According to GGA-PBEsol, Ra<sub>2</sub>ZnF<sub>6</sub> in #164 (at the lattice parameters of Ba<sub>2</sub>ZnF<sub>6</sub>) (remark: without LO-TO splitting) has a maximum zone-center phonon frequency (no LO-TO splitting) of 460 cm-1.